According to r2SCAN, Pt4Cu7 (space group P-1) has a ρ of 14.17 g/cm³, an energy above the lowest-energy combination of other phases of 39 meV atom⁻¹, a cohesive energy (E$_{coh}$) of 4.67 eV atom⁻¹ and a density of states at the Fermi energy of 0.46 per eV per atom.
According to r2SCAN, CoV$_{2}$Se$_{4}$ (space group No. 12) has a ρ of 5.99 g/cm³, an energy above the lowest-energy combination of other phases of 19 meV atom⁻¹ and a cohesive energy (E$_{coh}$) of 4.25 eV atom⁻¹.
At the r2SCAN+U level, brannerite-type MnV2O6 (space group C2/m) shows a ρ of 4.14 g/cm³ and an energy above the lowest-energy combination of other phases of -17 meV atom⁻¹.
At the PBEsol level, ScHf$_{5}$N$_{4}$ (space group No. 12) shows a ρ of 12.12 g/cm³, an energy above the lowest-energy combination of other phases of 58 meV atom⁻¹ and a density of states at the Fermi energy of 0.41 per eV per atom.
At the r2SCAN level, CaB$_{4}$O$_{6}$F$_{2}$ (space group No. 2) shows a ρ of 2.36 g/cm³, an energy above the lowest-energy combination of other phases of 1 meV atom⁻¹ and a cohesive energy (E$_{coh}$) of 6.46 eV atom⁻¹.
At the r2SCAN level, BaCo$_{2}$(AsO$_{4}$)$_{2}$ (space group No. 148) shows a ρ of 5.21 g/cm³, an energy above the lowest-energy combination of other phases of 1 meV atom⁻¹ and a cohesive energy (E$_{coh}$) of 4.81 eV atom⁻¹.
At the r2SCAN level, C14 Mo$_{2}$Co$_{3}$Si shows a ρ of 9.22 g/cm³, an energy above the lowest-energy combination of other phases of 34 meV atom⁻¹, a cohesive energy (E$_{coh}$) of 5.20 eV atom⁻¹ and a density of states at the Fermi energy of 1.00 per eV per atom.
At the MS2 level, BaMg3Ga2 (space group C2/m) shows a ρ of 3.82 g/cm³ and a density of states at the Fermi energy of 0.45 per eV per atom.
According to r2SCAN, luzonite Ga$_{3}$AlAs$_{4}$ (space group No. 215) has a ρ of 4.88 g/cm³, an energy above the lowest-energy combination of other phases of 3 meV atom⁻¹ and a cohesive energy (E$_{coh}$) of 3.44 eV atom⁻¹.
At the r2SCAN level, Dy$_{2}$CdS$_{4}$ (space group No. 227) shows a ρ of 5.30 g/cm³ and an energy above the lowest-energy combination of other phases of -1 meV atom⁻¹. In experiments on Dy2CdS4 (Fd-3m), the density is 5.28 g/cm³ (spinel, X-ray density).
At the PBE0 level, Zn$_{7}$Hf$_{8}$SbF$_{48}$ (space group No. 2) shows a ρ of 4.67 g/cm³ and an energy above the lowest-energy combination of other phases of 41 meV atom⁻¹.
At the r2SCAN+rVV10 level, TbSb3Te6 (space group P21/m) shows a ρ of 6.43 g/cm³ and an energy above the lowest-energy combination of other phases of 29 meV atom⁻¹.
At the r2SCAN level, Al$_{2}$Se$_{3}$ (space group No. 9) shows a ρ of 3.84 g/cm³, an energy above the lowest-energy combination of other phases of -43 meV atom⁻¹ and a cohesive energy (E$_{coh}$) of 3.97 eV atom⁻¹. When it is measured, the density is 3.91 g/cm³ (monoclinic). When Al2Se3 (phase not stated) is measured, the cohesive energy is 3.93 eV per atom (heats of formation).
At the r2SCAN level, Hf$_{3}$C$_{2}$As (space group No. 194) shows a ρ of 11.99 g/cm³, an energy above the lowest-energy combination of other phases of -2 meV atom⁻¹, a cohesive energy (E$_{coh}$) of 7.36 eV atom⁻¹ and a density of states at the Fermi energy of 0.29 per eV per atom.
At the LDA level, Hf$_{3}$Ni$_{4}$Ge$_{4}$ (space group No. 71) shows a ρ of 11.38 g/cm³, an energy above the lowest-energy combination of other phases of -10 meV atom⁻¹ and a density of states at the Fermi energy of 0.29 per eV per atom.
At the r2SCAN level, Ta2C (space group Pbcn) shows a ρ of 15.03 g/cm³, an energy above the lowest-energy combination of other phases of 51 meV atom⁻¹, a cohesive energy (E$_{coh}$) of 8.44 eV atom⁻¹ and a density of states at the Fermi energy of 0.28 per eV per atom. When Ta2C (P-3m1) is measured, the density is 15.1 g/cm³ (298 K). When Ta2C (hexagonal) is measured, the cohesive energy is 8.58 eV per atom (atomization energy from thermochemical data at 298 K).
At the r2SCAN+rVV10 level, Os$_{2}$Ge$_{3}$ (space group No. 116) shows a ρ of 12.93 g/cm³, an energy above the lowest-energy combination of other phases of 12 meV atom⁻¹ and a cohesive energy (E$_{coh}$) of 5.93 eV atom⁻¹. When Os2Ge3 (orthorhombic Ru2Ge3 type, Pbcn) is measured, the density is 12.82 g/cm³ (X-ray density).
At the r2SCAN+rVV10 level, orthorhombic perovskite NaSbO$_{3}$ shows a ρ of 5.71 g/cm³, an energy above the lowest-energy combination of other phases of 35 meV atom⁻¹ and a cohesive energy (E$_{coh}$) of 4.27 eV atom⁻¹. Experimentally, NaSbO3 (R-3) has a density of 4.8 g/cm³ (powder, commercial grade, about 95% pure).
According to r2SCAN+rVV10, AuIn$_{32}$As$_{7}$P$_{24}$ (space group No. 35) has a ρ of 5.11 g/cm³, an energy above the lowest-energy combination of other phases of 36 meV atom⁻¹ and a cohesive energy (E$_{coh}$) of 3.36 eV atom⁻¹.
At the r2SCAN level, normal spinel Mg$_{2}$TiO$_{4}$ (space group No. 227) shows a ρ of 3.62 g/cm³, an energy above the lowest-energy combination of other phases of 0 meV atom⁻¹ and a cohesive energy (E$_{coh}$) of 5.95 eV atom⁻¹. Measurements on it find a density of 3520 kg/m³ (cubic).
According to r2SCAN+rVV10, BaCuSiTe$_{3}$ (space group No. 7) has a ρ of 5.46 g/cm³, an energy above the lowest-energy combination of other phases of 14 meV atom⁻¹ and a cohesive energy (E$_{coh}$) of 3.90 eV atom⁻¹. Experimentally, BaCuSiTe3 (monoclinic) has a density of 5.444 g/cm³ (from X-ray cell).
At the r2SCAN level, AlRuO4 (space group P21/c) shows a ρ of 5.43 g/cm³, an energy above the lowest-energy combination of other phases of 7 meV atom⁻¹ and a cohesive energy (E$_{coh}$) of 5.53 eV atom⁻¹.
According to r2SCAN, Pd3S2 (space group R32) has a ρ of 7.41 g/cm³, an energy above the lowest-energy combination of other phases of 114 meV atom⁻¹, a cohesive energy (E$_{coh}$) of 3.92 eV atom⁻¹ and a density of states at the Fermi energy of 0.36 per eV per atom.
At the r2SCAN level, Zn$_{2}$NCl (space group No. 33) shows a ρ of 4.42 g/cm³, an energy above the lowest-energy combination of other phases of -106 meV atom⁻¹ and a cohesive energy (E$_{coh}$) of 2.88 eV atom⁻¹.
At the r2SCAN level, PaCoAs (space group No. 156) shows a ρ of 11.42 g/cm³, an energy above the lowest-energy combination of other phases of 12 meV atom⁻¹, a cohesive energy (E$_{coh}$) of 5.48 eV atom⁻¹ and a density of states at the Fermi energy of 0.88 per eV per atom.
At the r2SCAN level, tetragonal Nb$_{5}$Ge$_{3}$ shows a ρ of 8.43 g/cm³, an energy above the lowest-energy combination of other phases of -39 meV atom⁻¹, a cohesive energy (E$_{coh}$) of 6.01 eV atom⁻¹ and a density of states at the Fermi energy of 0.41 per eV per atom. When it is measured, the density is 8.55 g/cm³ (W5Si3 type, X-ray density).
At the MS2 level, MoRu$_{7}$ (space group No. 187) shows a ρ of 12.26 g/cm³ and a density of states at the Fermi energy of 0.73 per eV per atom.
At the r2SCAN level, hexagonal B2Hf2Zn (space group P-6m2) shows a ρ of 10.70 g/cm³, an energy above the lowest-energy combination of other phases of 110 meV atom⁻¹, a cohesive energy (E$_{coh}$) of 5.95 eV atom⁻¹ and a density of states at the Fermi energy of 0.49 per eV per atom.
According to rev-vdW-DF2, Ba$_{2}$PtCu (space group No. 160) has a ρ of 6.23 g/cm³, an energy above the lowest-energy combination of other phases of 38 meV atom⁻¹ and a density of states at the Fermi energy of 1.05 per eV per atom.
At the r2SCAN level, ScSiS3 (space group P-31m) shows a ρ of 2.50 g/cm³, an energy above the lowest-energy combination of other phases of 50 meV atom⁻¹ and a cohesive energy (E$_{coh}$) of 4.90 eV atom⁻¹.
At the r2SCAN level, VSiAs (space group No. 129) shows a ρ of 5.98 g/cm³, an energy above the lowest-energy combination of other phases of 16 meV atom⁻¹, a cohesive energy (E$_{coh}$) of 4.53 eV atom⁻¹ and a density of states at the Fermi energy of 0.16 per eV per atom.
At the r2SCAN level, Co4Al20C (space group P-42m) (no spin) shows a ρ of 3.45 g/cm³, a cohesive energy (E$_{coh}$) of 4.07 eV atom⁻¹ and a density of states at the Fermi energy of 0.244 per eV per atom.